{"compound": "the reaction Ni(tmeda)(CH3)Cl* + H* → Ni(tmeda)Cl* + CH4* on Al-terminated NiAl(100)", "system": "tmeda: tetramethylethylenediamine", "method": "RPBE//rev-vdW-DF2", "remark": "this method puts whole depositions too far uphill; a bond is so stretched that an adsorbate may be little more than its pieces", "ΔrE for separately adsorbed species [eV]": -0.66}
{"compound": "breakup of surface-bound Ti(CH3)Cl2 into surface-bound Ti(CH3)Cl and Cl fragments on (021)-oriented, Si-terminated C49 TiSi2 (crystal axes chosen so that a < c < b)", "method": "rev-vdW-DF2", "remark": "this method puts whole depositions too far uphill; the surface itself rearranges", "ΔrE for separately adsorbed species [eV]": -0.26}
{"compound": "the reaction CH2CHCCH* → CHCHCCH* + H* on Ir(100)", "method": "optB88-vdW//rev-vdW-DF2", "remark": "not checked against measurements", "ΔrE for separately adsorbed species [eV]": -0.23}
{"compound": "CH2CHCHC* → CHCHCHC* + H* on the Al-terminated Ni2Al3(10-11) surface", "method": "rev-vdW-DF2", "remark": "not checked against measurements", "ΔrE for separately adsorbed species [eV]": 0.01}
{"compound": "surface reaction SiHN(CH3)2_ads → SiN(CH3)2_ads + H_ads on NiSi(010) terminated by both Ni and Si atoms (axis convention b < a < c)", "method": "RPBE//rev-vdW-DF2", "remark": "not checked against measurements", "ΔrE for separately adsorbed species [eV]": 0.03}
{"compound": "hydroxylated wurtzite ZnO(10-10) with 3.0 terminal OH, 3.0 bridging OH and 3.0 H2O per nm²", "system": "reaction O-H* + AlCl3 → O-AlCl2* + HCl (first ligand exchange), surface cell area 1.34 nm²", "method": "RPBE//r2SCAN+rVV10", "remark": "not checked against measurements", "reaction energy from separated reactants to separated products, best site found [eV]": -0.67}
{"compound": "Si(100)(2×1)-H, one H atop each dimer atom", "system": "etch step F2(g) → F (on a further Si) + F (on its neighbour Si), with the surface's Si-Si and Si-Si parted, and Si-Si formed (the first reaction of F2 near the Si-Si back bond of (*Si)2(*SiH)SiH), surface unit cell of 1.18 nm²", "method": "r2SCAN+rVV10", "remark": "not checked against measurements", "reaction energy ΔEr from the isolated reactants to the product [eV]": -6.03}
{"compound": "CH3N* dissociation into CH3* + N* on ScSi(010) (Sc/Si termination, c < a < b setting)", "method": "rev-vdW-DF2", "remark": "not checked against measurements", "ΔrE for separately adsorbed species [eV]": -0.46}
{"compound": "surface reaction SiBr3I_ads → SiBr2I_ads + Br_ads on tetragonal MoSi2(110) terminated by both Mo and Si atoms", "method": "RPBE//rev-vdW-DF2", "remark": "not checked against measurements", "ΔrE for separately adsorbed species [eV]": -0.71}
{"compound": "SiCl2I2* → SiClI2* + Cl* on Co/Si-terminated CoSi2(110)", "method": "r2SCAN+rVV10//rev-vdW-DF2", "remark": "not checked against measurements", "ΔrE for separately adsorbed species [eV]": -1.30}
{"compound": "the reaction CH3CHCH3* → CH3CHCH2* + H* on Si/Ti-terminated Ti5Si3(0001)", "method": "optB88-vdW//rev-vdW-DF2", "remark": "not checked against measurements; the program warned about an electronic state", "ΔrE for separately adsorbed species [eV]": -0.83}
{"compound": "dissociation of adsorbed HCl into adsorbed Cl and H on Si-terminated TaSi2(10-12) precovered with 5.9 Si per nm²", "system": "1.53 nm² surface supercell", "method": "rev-vdW-DF2", "remark": "not checked against measurements; the search may have missed a lower arrangement of the layer", "ΔrE for separately adsorbed species [eV]": -1.20}